DFT results

Task: estimate the HSE06-D3//r²SCAN+rVV10 result for AlMe2Cl adsorbed on α-quartz SiO2(10-10) with 7.6 vicinal silanols per nm² (coverage 0.76 per nm², intact) (remark: the same calculation in r2SCAN+rVV10 missed its lab check; counts from the monomer, though the vapour can be largely dimers).
Answer: E_slab+ads − E_slab − E_ads,free -1.45 eV